First-principles data

Y4Al2O9 [P21/c], (001) surface, ending in O over O and Y, from the bulk band edges
functional: HSE
ionization potential: 7.18 eV

(11-1) F5 O1 Sn2 surface [C2/m], top layer F, then SnO, from the bulk band edges
functional: HSE
ionization potential: 9.09 eV

(01-12) F6 Ni1 Ru1 surface [R-3], top layer half a layer of F, then 2 F, NiRu, 2 F, 2 F and 2 F, from the bulk band edges
functional: r2SCAN+U
ionization potential: 7.46 eV

Bi3Mn2Sb3O14 [R-3m], (11-20) surface, ending in half a plane of Bi2Sb2 over 2 O, from the bulk band edges
functional: HSE
ionization potential: 5.30 eV